Simulation summary

Within r2SCAN, ordered Sr<sub>0.5</sub>Ca<sub>0.5</sub>Ni<sub>2</sub> (F-43m) is found to have a nearest-neighbour spacing d(Ni–Ni) of 2.54 angstrom, a nearest-neighbour bond length d(Ca–Ni) of 3.00 angstrom and a nearest-neighbour bond length d(Sr–Ni) of 3.00 angstrom.
Within r2SCAN+rVV10, the strontium tin sulfide SrSn<sub>2</sub>S<sub>4</sub> (Pnma) is found to have a K<sub>0</sub> of 40 GPa.
the hafnium titanium carbide HfTi<sub>2</sub>C<sub>3</sub> (Immm) was studied in r2SCAN, where its modulus of elasticity in shear equals 187 GPa, its Young's modulus E equals 450 GPa, its Poisson ratio (ν) equals 0.20, its crystal density equals 7.83 g cm⁻³, its bulk modulus −V(∂P/∂V) equals 252 GPa and its universal elastic anisotropy (A<sub>U</sub>) equals 0.01.
Within r2SCAN, LaPdGa<sub>2</sub> intermetallic (R-3m) is found to have a DOS at E<sub>F</sub> of 0.46 per eV per atom.